Simulation summary

crystal & case & functional & remark & solute contribution to the specific grain boundary resistance [fΩ m²] & areal resistance [fΩ m²] & mean probability of electron backscattering at the interface [%] & specific Landauer conductance (per unit area) [×10¹⁵ S/m²] \\
\hline
Mn-decorated (202̄1)[12̄10] symmetric tilt grain boundary in hcp Ru & substituting for Ru, 1.39 solute atoms per nm² & PBEsol + Landauer transport & the same calculation in r2SCAN missed its lab check on pure metals' clean boundaries; what a magnetic solute adds depends strongly on the functional; may not be converged & 0.060 & 0.532 & 44.3 & 0.8323 \\